Simulation summary

Crystal  Space group  System  Functional  Remark  Result
rock-salt SnTe  Fm-3m  Cr at the Sn position, 1-in-16 replacement  r2SCAN meta-GGA  -  calculated gap between filled and empty levels 0.000 eV
As<sub>2</sub>Cd  I4<sub>1</sub>22  Nb at the Cd position, 1-in-8 replacement  MS2  -  calculated gap between filled and empty levels 0.000 eV
AsB<sub>5</sub>P<sub>3</sub>Sb  R3m  S at the P position (site 3 of 3), 1-in-12 replacement  HSE06 hybrid DFT  -  calculated gap between filled and empty levels 0.000 eV
ordered Mg<sub>0.5</sub>Cd<sub>0.5</sub>S<sub>0.5</sub>Se<sub>0.5</sub>  P3m1  As at the S position (site 3 of 3), 1-in-9 replacement  DFT-LDA  -  calculated gap between filled and empty levels 0.000 eV
ordered InTe<sub>0.375</sub>Se<sub>0.5</sub>S<sub>0.125</sub>  Pm  Bi at the Te position (site 1 of 3), 1-in-6 replacement  HSE06+D3(BJ)  -  calculated gap between filled and empty levels 0.000 eV
LiSrBi  P4/nmm  Cd substituting for Li, 1 in 8  DFT (PBEsol)  -  calculated gap between filled and empty levels 0.000 eV
ordered Ge<sub>0.125</sub>Si<sub>0.875</sub>  C2/m  P at the Ge position, 1-in-6 replacement  r2SCAN meta-GGA  -  calculated gap between filled and empty levels 0.000 eV
CdI2-type S<sub>2</sub>Si  P-3m1  Mo at the Si position, 1-in-9 replacement  DD-RSH-CAM  -  calculated gap between filled and empty levels 1.464 eV; net spin moment of the cell 2 μB; largest spin moment on one atom 1.476 μB
ordered SnW<sub>0.5</sub>Mo<sub>0.5</sub>S<sub>4</sub>  P3m1  neutral Sn vacancy (site 1 of 2), 36-atom supercell  HSE06+D3(BJ)  -  calculated gap between filled and empty levels 0.000 eV
ordered CdSe<sub>0.625</sub>Te<sub>0.375</sub>  P3m1  neutral Cd vacancy (site 2 of 8), 48-atom supercell  DFT (PBEsol)  -  calculated gap between filled and empty levels 0.000 eV
AlMnPS<sub>6</sub>Y<sub>3</sub>  P1  dopants far apart  optB88-vdW  not the ground state; doubtful: the moment doesn't fit the electron count, so bands are partly filled on this k-mesh  calculated gap between filled and empty levels 0.000 eV
PbSnSSe  P2/m  neutral Pb vacancy (next to 4 S and 2 Se), 32-atom cell  DFT (PBEsol)  -  calculated gap between filled and empty levels 0.000 eV